Task: estimate the r²SCAN+rVV10 result for PdSnBi in R-3m, no. 166.
Answer: density of states within about 0.2 eV of the Fermi level 0.440 states/eV per atom

Task: estimate the HSE06 hybrid DFT result for RbGeO in I4/mmm, no. 139.
Answer: density of states within about 0.2 eV of the Fermi level 0.147 states/eV per atom

Task: estimate the LAK result for Rb2TaBr6 in Fm-3m, no. 225.
Answer: density of states within about 0.2 eV of the Fermi level 1.042 states/eV per atom

Task: estimate the r²SCAN+SOC result for BaPt2P in I41/amd, no. 141 (+4.5% biaxial strain in the (110) plane, other dimensions held).
Answer: density of states within about 0.2 eV of the Fermi level 0.334 states/eV per atom

Task: estimate the r2SCAN meta-GGA result for HfZrTa2NbC5 in Imm2 (+1.5% biaxial strain in the (001) plane).
Answer: density of states within about 0.2 eV of the Fermi level 0.299 states/eV per atom, energy relative to the unstrained cell 10.17 meV/atom and mean in-plane stress, positive in tension 8.996 GPa

Q: What does DFT-LDA give for Pd3Ga in P63/mmc, no. 194 (on the lattice of Pd3Al)?
A: The density of states within about 0.2 eV of the Fermi level is 0.891 states/eV per atom.

Q: What does rev-vdW-DF2 give for ZrSi2 in P6222, no. 180?
A: The density of states within about 0.2 eV of the Fermi level is 0.444 states/eV per atom.

Task: estimate the MS-B86bl result for Sr2Au3AlGe4 in P-4m2, no. 115 (+1.6% uniaxial strain along [001]).
Answer: density of states within about 0.2 eV of the Fermi level 0.294 states/eV per atom

Task: estimate the SOGGA11 result for VCu3 in P63/mmc, no. 194 (remark: not the ground state).
Answer: density of states within about 0.2 eV of the Fermi level 1.012 states/eV per atom, spin polarisation near the Fermi level 10.54 %, largest spin moment on one atom 1.314 μB and energy relative to the Fm-3m structure 34.60 meV/atom

Q: What does r²SCAN+D3(BJ) give for η-AuSn4 in Ccce, no. 68 (+3% uniaxial strain along [010])?
A: The density of states within about 0.2 eV of the Fermi level is 0.422 states/eV per atom.

Task: estimate the TM result for ZrRuSi in P-62m, no. 189 (+4.5% uniaxial strain along [11-20]).
Answer: density of states within about 0.2 eV of the Fermi level 0.512 states/eV per atom, energy relative to the unstrained cell 25.02 meV/atom and uniaxial stress, positive in tension 11.01 GPa

Q: What does AM05 give for Re2SiGe in P21, no. 4?
A: The density of states within about 0.2 eV of the Fermi level is 0.693 states/eV per atom.

Q: What does DFT (PBEsol) give for ScNi2Pt2Au in Imm2, no. 44 (+1.6% biaxial strain in the (001) plane)?
A: The density of states within about 0.2 eV of the Fermi level is 0.847 states/eV per atom, the energy relative to the unstrained cell is 6.478 meV/atom and the mean in-plane stress, positive in tension is 4.355 GPa.

Task: estimate the DFT-LDA result for BaIr2Sn5 in Immm, no. 71.
Answer: density of states within about 0.2 eV of the Fermi level 0.412 states/eV per atom

Task: estimate the DFT-LDA result for CrPt6Sn in P4/mmm (on the lattice of CrRh6Sn).
Answer: density of states within about 0.2 eV of the Fermi level 0.934 states/eV per atom, spin polarisation near the Fermi level 60.86 % and largest spin moment on one atom 2.260 μB

Task: estimate the r²SCAN+rVV10 result for Hf3IrPdIn3 in P-6.
Answer: density of states within about 0.2 eV of the Fermi level 0.359 states/eV per atom

Q: What does r²SCAN+SOC give for Hf2Ge in I4/mcm, no. 140 (+0.8% biaxial strain in the (110) plane) (remark: doubtful)?
A: The density of states within about 0.2 eV of the Fermi level is 0.368 states/eV per atom.

Task: estimate the rSCAN result for VS in Pnma, no. 62 (+1.6% uniaxial strain along [100]).
Answer: density of states within about 0.2 eV of the Fermi level 0.900 states/eV per atom

Q: What does r2SCAN meta-GGA give for La6Pt2Au in P-31m, no. 162?
A: The density of states within about 0.2 eV of the Fermi level is 1.500 states/eV per atom.

Task: estimate the r2SCAN meta-GGA result for CoPdB2 in Pmc21, no. 26.
Answer: density of states within about 0.2 eV of the Fermi level 0.527 states/eV per atom

Q: What does BLYP give for V2Ni7 in C2/m, no. 12?
A: The density of states within about 0.2 eV of the Fermi level is 0.993 states/eV per atom.

Task: estimate the DFT (PBEsol) result for CsCl-type RhIn in Pm-3m (+1.5% uniaxial strain along [111]).
Answer: density of states within about 0.2 eV of the Fermi level 0.612 states/eV per atom, mean Fermi velocity 3.802 10⁵ m/s, energy relative to the unstrained cell 2.344 meV/atom and uniaxial stress, positive in tension 3.048 GPa

Task: estimate the vdW-DF3-opt2 result for ScPtNiGa in P63mc, no. 186.
Answer: density of states within about 0.2 eV of the Fermi level 0.648 states/eV per atom

Task: estimate the r²SCAN+SOC result for Ba2IrO4 in I4/mmm, no. 139.
Answer: density of states within about 0.2 eV of the Fermi level 0.441 states/eV per atom

Q: What does HSE06 hybrid DFT give for La4PdAg3 in Pmm2, no. 25 (+1.5% biaxial strain in the (001) plane)?
A: The density of states within about 0.2 eV of the Fermi level is 0.734 states/eV per atom, the energy relative to the unstrained cell is 2.008 meV/atom and the mean in-plane stress, positive in tension is 0.756 GPa.

Task: estimate the DFT-LDA result for SrTi2HfO6 in P4/mmm, no. 123.
Answer: density of states within about 0.2 eV of the Fermi level 0.438 states/eV per atom

Q: What does revTPSS give for VRu3 in P63/mmc?
A: The density of states within about 0.2 eV of the Fermi level is 1.365 states/eV per atom.

Q: What does r²SCAN+rVV10 give for Nb5Pb in Cmmm, no. 65?
A: The density of states within about 0.2 eV of the Fermi level is 0.788 states/eV per atom.

Q: What does HSEsol give for YRu3AlBi in P-6m2, no. 187?
A: The density of states within about 0.2 eV of the Fermi level is 0.549 states/eV per atom, the spin polarisation near the Fermi level is -33.51 % and the largest spin moment on one atom is 0.552 μB.

Q: What does PBEsol+SOC give for La3ScPt4 in P4/mmm, no. 123 (remark: doubtful)?
A: The density of states within about 0.2 eV of the Fermi level is 0.729 states/eV per atom.

Q: What does DFT (PBEsol) give for Cs2CuF4 in I4/mmm, no. 139?
A: The density of states within about 0.2 eV of the Fermi level is 0.145 states/eV per atom, the spin polarisation near the Fermi level is -97.05 % and the largest spin moment on one atom is 0.712 μB.

Q: What does mBEEF give for Hf5RhRu4 in P4/mmm (+2% biaxial strain in the (001) plane) (remark: doubtful)?
A: The density of states within about 0.2 eV of the Fermi level is 0.354 states/eV per atom.